Computed values

* the gas-phase dissociation Pt(NH2)(acac) → Pt(NH2) + acac, acac: acetylacetonato: r²SCAN-D4//ωB97X-D3(BJ) (remark: not checked against measurements) bond dissociation energy at 0 K 3.69 eV
* gas-phase dissociation RhCp(CO)(thf) → Rh(CO)(thf) + Cp, thf: tetrahydrofuran: B2GP-PLYP-D3(BJ)//ωB97X-D3(BJ) (remark: not checked against measurements) bond dissociation energy at 0 K 3.07 eV
* the gas-phase dissociation NbCl4(OiPr) → NbCl3(OiPr) + Cl: PBE0-D3(BJ)//ωB97X-D3(BJ) (remark: not checked against measurements) bond dissociation energy at 0 K 3.21 eV
* gas-phase dissociation Cu(acac)(NMe3) → Cu(acac) + NMe3, acac: acetylacetonato: PBE0-D3(BJ)//ωB97X-D3(BJ) (remark: not checked against measurements) bond dissociation energy at 0 K 1.27 eV
* gas-phase dissociation NbF4(NHtBu) → NbF3(NHtBu) + F: ωB97M-V//ωB97X-D3(BJ) (remark: not checked against measurements) bond dissociation energy at 0 K 5.19 eV
* gas-phase dissociation Zr(GeH3)(NMe2)3 → Zr(NMe2)3 + GeH3: B2GP-PLYP-D3(BJ)//ωB97X-D3(BJ) (remark: not checked against measurements) bond dissociation energy at 0 K 3.08 eV
* Cl atom loss from gaseous ZnCl(NC4H8) to form Zn(NC4H8), ligand: pyrrolidino: CCSD(T)//ωB97X-D3(BJ) (remark: not checked against measurements) bond dissociation energy at 0 K 4.65 eV
* gas-phase dissociation GaMe2(nBu) → GaMe2 + nBu: CCSD(T)//ωB97X-D3(BJ) (remark: not checked against measurements) bond dissociation energy at 0 K 3.14 eV
* gas-phase dissociation ScCl3(NMe3) → ScCl2(NMe3) + Cl: PBE0-D3(BJ)//ωB97X-D3(BJ) (remark: not checked against measurements) bond dissociation energy at 0 K 5.33 eV
* gas-phase dissociation SbMe2(NEtMe) → SbMe2 + NEtMe: PBE0-D3(BJ)//ωB97X-D3(BJ) (remark: not checked against measurements) bond dissociation energy at 0 K 2.09 eV
* the gas-phase dissociation NiH(dmamp) → NiH + dmamp, dmamp: 1-dimethylamino-2-methyl-2-propoxo: ωB97M-V//ωB97X-D3(BJ) (remark: not checked against measurements) bond dissociation energy at 0 K 3.60 eV
* gas-phase dissociation Pd(NH2)(hfac) → Pd(hfac) + NH2, hfac: hexafluoroacetylacetonato: PBE0-D3(BJ)//ωB97X-D3(BJ) (remark: not checked against measurements) bond dissociation energy at 0 K 2.03 eV
* dissociation of gaseous Cr(CO)5(N2) into Cr(CO)4(N2) and CO: B2GP-PLYP-D3(BJ)//ωB97X-D3(BJ) (remark: not checked against measurements) bond dissociation energy at 0 K 1.88 eV
* gas-phase dissociation SbCl3(SMe2) → SbCl3 + Me2S: CCSD(T)//ωB97X-D3(BJ) (remark: not checked against measurements) bond dissociation energy at 0 K 0.37 eV
* gas-phase dissociation Sb(SiMe3)Cl2 → SbCl2 + SiMe3: PBE0-D3(BJ)//ωB97X-D3(BJ) (remark: not checked against measurements) bond dissociation energy at 0 K 2.53 eV
* gas-phase dissociation BCl(NMe2)2 → B(NMe2)2 + Cl: CCSD(T)//ωB97X-D3(BJ) (remark: not checked against measurements) bond dissociation energy at 0 K 5.21 eV